Simulation summary

Task: estimate the r2SCAN+rVV10 result for Gd-substituted polar orthorhombic HfO$_{2}$ with Gd on 6.25% of cation sites and 1.56% of the O sites vacant to compensate it (lattice-matched to the polar phase's (001) plane under -3% biaxial strain, own minimum-energy orientation, cation disorder from a single Hf$_{30}$Gd$_{2}$O$_{63}$ SQS) (remark: not checked against measurements).
Answer: energy relative to the polar Pca21 film -63.1 meV per formula unit

Task: estimate the DFT-PBEsol result for Be-doped antipolar orthorhombic Pbca Hf$_{0.5}$Zr$_{0.5}$O$_{2}$ with 3.12% Be on the cation sites and 1.56% charge-compensating O vacancies on the O sites (lattice-matched to the polar phase's (111) plane under -2% biaxial strain, own minimum-energy orientation, cation disorder from a single Zr$_{16}$Hf$_{15}$BeO$_{63}$ SQS) (remark: not checked against measurements).
Answer: energy relative to the polar Pca21 film -13.3 meV per formula unit

Task: estimate the DFT (LDA) result for monoclinic P21/c Hf$_{0.5}$Zr$_{0.5}$O$_{2}$ doped with 12.5% Ce on the cation sites (lattice-matched to the polar phase's (001) plane under +2% biaxial strain, own minimum-energy orientation, cation disorder from a single Hf$_{14}$Zr$_{14}$Ce$_{4}$O$_{64}$ SQS) (remark: not checked against measurements).
Answer: energy relative to the polar Pca21 film -48.6 meV per formula unit

Q: What does DFT-PBEsol give for La-doped antipolar orthorhombic Pbca HfO$_{2}$ with 6.25% La on the cation sites and 1.56% charge-compensating O vacancies on the O sites (lattice-matched to the polar phase's (111) plane under 0% biaxial strain, own minimum-energy orientation, cation disorder from a single Hf$_{30}$La$_{2}$O$_{63}$ SQS) (remark: not checked against measurements)?
A: The energy relative to the polar Pca21 film is -9.1 meV per formula unit.

Task: estimate the DFT-PBEsol result for antipolar orthorhombic (Pbca) HfO2 with Ba on 6.25% of the cation sites and compensating vacancies on 3.12% of the O sites (clamped to the polar phase's (111) plane at +2% biaxial strain, in its own lowest orientation, one quasi-random Hf30Ba2O62 cell) (remark: not checked against measurements).
Answer: energy relative to the polar Pca21 film -9.9 meV per formula unit

Q: What does DFT-PBEsol give for In-doped monoclinic HfO$_{2}$ (P21/c) with In on 6.25% of cation sites and charge-compensating vacancies on 1.56% of O sites (lattice-matched to the polar phase's (111) plane under 0% biaxial strain, own minimum-energy orientation, cation disorder from a single Hf$_{30}$In$_{2}$O$_{63}$ SQS) (remark: not checked against measurements; the monoclinic phase is strongly distorted)?
A: The energy relative to the polar Pca21 film is 29.3 meV per formula unit.

Q: What does HSE06 on r2SCAN+rVV10 geometries give for Gd-doped antipolar orthorhombic Pbca HfO$_{2}$ with 12.5% Gd on the cation sites and 3.12% charge-compensating O vacancies on the O sites (lattice-matched to the polar phase's (001) plane under -2% biaxial strain, own minimum-energy orientation, cation disorder from a single Hf$_{28}$Gd$_{4}$O$_{62}$ SQS) (remark: not checked against measurements)?
A: The energy relative to the polar Pca21 film is -38.5 meV per formula unit.

Q: What does r2SCAN+rVV10 give for antipolar orthorhombic (Pbca) HfO2 with Y on 6.25% of the cation sites and compensating vacancies on 1.56% of the O sites (clamped to the polar phase's (001) plane at +1% biaxial strain, in its own lowest orientation, one quasi-random Hf30Y2O63 cell) (remark: not checked against measurements)?
A: The energy relative to the polar Pca21 film is -18.0 meV per formula unit.

Q: What does DFT (r2SCAN) give for tetragonal (P42/nmc) HfO2 with Ca on 6.25% of the cation sites and compensating vacancies on 3.12% of the O sites (clamped to the polar phase's (001) plane at 0% biaxial strain, in its own lowest orientation, one quasi-random Hf30Ca2O62 cell) (remark: the same calculation in r2SCAN+rVV10 missed its lab check; the tetragonal cell is distorted, and is tetragonal only on average)?
A: The energy relative to the polar Pca21 film is 4.7 meV per formula unit.

Q: What does DFT (r2SCAN) give for P42/nmc tetragonal Hf$_{0.5}$Zr$_{0.5}$O$_{2}$, Sc on 12.5% of cation sites, compensating O vacancies on 3.12% of O sites (lattice-matched to the polar phase's (001) plane under 0% biaxial strain, own minimum-energy orientation, cation disorder from a single Hf$_{14}$Zr$_{14}$Sc$_{4}$O$_{62}$ SQS) (remark: the same calculation in r2SCAN+rVV10 missed its lab check; the tetragonal cell has distorted in this method)?
A: The energy relative to the polar Pca21 film is 12.6 meV per formula unit.

Q: What does HSE06 on r2SCAN+rVV10 geometries give for Nd-doped antipolar orthorhombic Pbca ZrO$_{2}$ with 6.25% Nd on the cation sites and 1.56% charge-compensating O vacancies on the O sites (lattice-matched to the polar phase's (111) plane under -2% biaxial strain, own minimum-energy orientation, cation disorder from a single Zr$_{30}$Nd$_{2}$O$_{63}$ SQS) (remark: not checked against measurements)?
A: The energy relative to the polar Pca21 film is 4.1 meV per formula unit.

Q: What does DFT (LDA) give for antipolar orthorhombic (Pbca) ZrO2 with Zn on 3.12% of the cation sites and compensating vacancies on 1.56% of the O sites (clamped to the polar phase's (001) plane at -2% biaxial strain, in its own lowest orientation, one quasi-random Zr31ZnO63 cell) (remark: not checked against measurements)?
A: The energy relative to the polar Pca21 film is -39.2 meV per formula unit.

Task: estimate the DFT-PBEsol result for polar orthorhombic (Pca21) ZrO$_{2}$ with Ti on 12.5% of the cation sites (lattice-matched to the polar phase's (001) plane under -2% biaxial strain, own minimum-energy orientation, cation disorder from a single Zr$_{28}$Ti$_{4}$O$_{64}$ SQS) (remark: not checked against measurements).
Answer: energy relative to the polar Pca21 film -15.8 meV per formula unit

Task: estimate the DFT-PBEsol result for m-phase Hf$_{0.5}$Zr$_{0.5}$O$_{2}$ with P21/c symmetry (lattice-matched to the polar phase's (101) plane under +2% biaxial strain, own minimum-energy orientation, cation disorder from a single Hf$_{16}$Zr$_{16}$O$_{64}$ SQS) (remark: not checked against measurements).
Answer: energy relative to the polar Pca21 film 10.8 meV per formula unit

Q: What does DFT-PBEsol give for antipolar orthorhombic (Pbca) ZrO2 (clamped to the polar phase's (101) plane at -3% biaxial strain, in its own lowest orientation) (remark: not checked against measurements)?
A: The energy relative to the polar Pca21 film is -24.8 meV per formula unit.